First-principles data

| compound | system | method | remark | result |
|---|---|---|---|---|
| low-k organosilicate glass (SiCOH) with a 1:1 CH3:Si ratio (Si22C22O33H66 supercell) | one H2 molecule, at one cell's bottleneck, centred 2.13 Å from the nearest atom of the undisturbed glass, closest contact H to H 2.26 Å | PBE0-D3(BJ) on r²SCAN+rVV10 geometries | not checked against measurements; the glass is a bond-switching model | permeation barrier (highest point on the lowest-barrier path through the glass, relative to the free gas) 0.11 eV; diffusion energy barrier ΔE_diff (top of the easiest pathway through the glass, with the lowest-energy site as zero) 0.24 eV |
| amorphous ZrSiO4 | one He atom, at one cell's bottleneck, in a ring of 2 Zr, 4 Si and 6 O atoms, centred 1.8 Å from the nearest atom of the undisturbed glass, closest contact He to O 2.10 Å | PBE0-D3(BJ) on r²SCAN+rVV10 geometries | the same calculation in r2SCAN+rVV10 missed its lab check on average over such films; a learned potential made the glass | permeation barrier (highest point on the lowest-barrier path through the glass, relative to the free gas) 1.01 eV; diffusion energy barrier ΔE_diff (top of the easiest pathway through the glass, with the lowest-energy site as zero) 0.98 eV |
| hydrogenated amorphous silicon (a-Si:H) containing 10% hydrogen (H12Si108 supercell) | one HCl molecule, at one cell's bottleneck, in a ring of 11 Si atoms, centred 1.25 Å from the nearest atom of the undisturbed glass, closest contact H to H 1.99 Å | r²SCAN on r²SCAN+rVV10 geometries | not checked against measurements; a learned potential made the glass; for the intact gas, which may also react with the glass | permeation barrier (highest point on the lowest-barrier path through the glass, relative to the free gas) 3.18 eV; diffusion energy barrier ΔE_diff (top of the easiest pathway through the glass, with the lowest-energy site as zero) 2.55 eV |
| Si32C16O48H32 model of organosilicate glass (SiCOH) in which one bridge in four is CH2 | one CH4 molecule, at one cell's bottleneck, in a ring of 11 Si, 5 C and 6 O atoms, centred 1.43 Å from the nearest atom of the undisturbed glass, closest contact H to H 1.79 Å | r²SCAN+rVV10 | not checked against measurements; the glass is a bond-switching model | permeation barrier (highest point on the lowest-barrier path through the glass, relative to the free gas) 1.28 eV; diffusion energy barrier ΔE_diff (top of the easiest pathway through the glass, with the lowest-energy site as zero) 1.59 eV; change in the permeation barrier due to zero-point motion 0.11 eV |
| amorphous phase of MgSiO3 | one H2 molecule, at one cell's bottleneck, in a ring of 2 Mg, 2 Si and 4 O atoms, centred 1.8 Å from the nearest atom of the undisturbed glass, closest contact H to Mg 1.86 Å | r²SCAN on r²SCAN+rVV10 geometries | not checked against measurements; a learned potential made the glass; a lower path may be missing | permeation barrier (highest point on the lowest-barrier path through the glass, relative to the free gas) 1.57 eV; diffusion energy barrier ΔE_diff (top of the easiest pathway through the glass, with the lowest-energy site as zero) 1.59 eV |
| hydrogenated a-SiCN containing 21 atom % H (Si46N32C26H28 supercell) | one H2 molecule | r²SCAN+rVV10 | not checked against measurements; the glass is a bond-switching model; for the intact gas, which may also react with the glass | median permeation activation energy EP (5 cells, maximum along the most favorable pathway through the glass, measured from the free gas) 0.86 eV; gas permeation activation barrier with zero-point vibrational energy (free gas to the highest point on the easiest path through the amorphous matrix, median for 5 cells) 1.00 eV; 5-cell median of the bottleneck energy on the easiest diffusion path through the glass, relative to the most stable site 0.99 eV; ZPE-corrected diffusion barrier (highest point on the lowest-barrier path through the glass, relative to the most stable site, median of 5 cells) 1.04 eV |
| organosilicate glass (SiCOH) with CH3/Si = 2/3 (Si27C18O45H54 model) | one CO molecule, at one cell's bottleneck, centred 1.86 Å from the nearest atom of the undisturbed glass, closest contact O to H 2.24 Å | PBE0-D3(BJ) on r²SCAN+rVV10 geometries | not checked against measurements; the glass is a bond-switching model | permeation barrier (highest point on the lowest-barrier path through the glass, relative to the free gas) 0.48 eV; diffusion energy barrier ΔE_diff (top of the easiest pathway through the glass, with the lowest-energy site as zero) 0.68 eV |
| amorphous phase of Al2O3 | one H2 molecule, at one cell's bottleneck, in a ring of 4 Al and 4 O atoms, centred 1.88 Å from the nearest atom of the undisturbed glass, closest contact H to O 1.99 Å | r²SCAN+rVV10 | not checked against measurements; a learned potential made the glass | permeation barrier (highest point on the lowest-barrier path through the glass, relative to the free gas) 2.03 eV; diffusion energy barrier ΔE_diff (top of the easiest pathway through the glass, with the lowest-energy site as zero) 1.86 eV; change in the permeation barrier due to zero-point motion 0.22 eV |
| amorphous Si28B6P4O75 (BPSG, 3 B : 2 P : 14 Si) | one Ne atom | r²SCAN on r²SCAN+rVV10 geometries | not checked against measurements; the glass is a bond-switching model; in some cells the top is approximate, as no saddle converged | median permeation activation energy EP (5 cells, maximum along the most favorable pathway through the glass, measured from the free gas) 0.33 eV; 5-cell median of the bottleneck energy on the easiest diffusion path through the glass, relative to the most stable site 0.39 eV |
| amorphous SiO2 with one OH group to six Si (modelled as Si36O75H6) | one Ar atom, at one cell's bottleneck, in a ring of 11 Si and 11 O atoms, centred 1.51 Å from the nearest atom of the undisturbed glass, closest contact Ar to H 2.49 Å | r²SCAN+rVV10 | not checked against measurements; the glass is a bond-switching model | permeation barrier (highest point on the lowest-barrier path through the glass, relative to the free gas) 1.37 eV; diffusion energy barrier ΔE_diff (top of the easiest pathway through the glass, with the lowest-energy site as zero) 1.62 eV; change in the permeation barrier due to zero-point motion 0.02 eV |
| a-SiOCN (11 at.% H, Si40O40N18C10H14 supercell) | one CO2 molecule, at one cell's bottleneck, in a ring of 11 Si, 1 C, 3 N and 7 O atoms, centred 2.17 Å from the nearest atom of the undisturbed glass, closest contact C to H 2.32 Å | r²SCAN on r²SCAN+rVV10 geometries | not checked against measurements; the glass is a bond-switching model; for the intact gas, which may also react with the glass | permeation barrier (highest point on the lowest-barrier path through the glass, relative to the free gas) 0.26 eV; diffusion energy barrier ΔE_diff (top of the easiest pathway through the glass, with the lowest-energy site as zero) 0.49 eV |
| phosphorus-doped oxide (PSG) with 1 P per 8 Si (Si32P4O74 cell) | one N2 molecule, at one cell's bottleneck, in a ring of 9 Si, 1 P and 10 O atoms, centred 2.15 Å from the nearest atom of the undisturbed glass, closest contact N to O 2.56 Å | r²SCAN on r²SCAN+rVV10 geometries | not checked against measurements; the glass is a bond-switching model | permeation barrier (highest point on the lowest-barrier path through the glass, relative to the free gas) 1.07 eV; diffusion energy barrier ΔE_diff (top of the easiest pathway through the glass, with the lowest-energy site as zero) 1.02 eV |
| amorphous SiN:H containing 20 at.% hydrogen (modeled as Si44N62H26) | one NH3 molecule | rev-vdW-DF2 on r²SCAN+rVV10 geometries | not checked against measurements; the glass is a bond-switching model; for the intact gas, which may also react with the glass; in some cells a lower path may be missing | median permeation activation energy EP (5 cells, maximum along the most favorable pathway through the glass, measured from the free gas) 1.77 eV |
| hydrogenated a-SiCN containing 39 atom % H (Si36N22C28H54 supercell) | one Xe atom, at one cell's bottleneck, in a ring of 13 Si, 10 C and 3 N atoms, centred 1.63 Å from the nearest atom of the undisturbed glass, closest contact Xe to H 2.60 Å | PBE0-D3(BJ) on r²SCAN+rVV10 geometries | not checked against measurements; the glass is a bond-switching model | permeation barrier (highest point on the lowest-barrier path through the glass, relative to the free gas) 1.25 eV; diffusion energy barrier ΔE_diff (top of the easiest pathway through the glass, with the lowest-energy site as zero) 1.55 eV |
| amorphous sp²-bonded BN | one H2 molecule, at one cell's bottleneck, centred 1.6 Å from the nearest atom of the undisturbed glass, closest contact H to N 1.50 Å | PBE0-D3(BJ) on r²SCAN+rVV10 geometries | not checked against measurements; the glass is a bond-switching model; for the intact gas, which may also react with the glass; the gas reacts beyond the saddle | permeation barrier (highest point on the lowest-barrier path through the glass, relative to the free gas) 2.09 eV; diffusion energy barrier ΔE_diff (top of the easiest pathway through the glass, with the lowest-energy site as zero) 2.25 eV |
| amorphous phase of AlN | one Ar atom | r²SCAN+rVV10 | not checked against measurements; a learned potential made the glass; in some cells a lower path may be missing, or one of the path's saddles is unconfirmed, so the barrier may be too low | median permeation activation energy EP (5 cells, maximum along the most favorable pathway through the glass, measured from the free gas) 7.37 eV; gas permeation activation barrier with zero-point vibrational energy (free gas to the highest point on the easiest path through the amorphous matrix, median for 5 cells) 7.41 eV |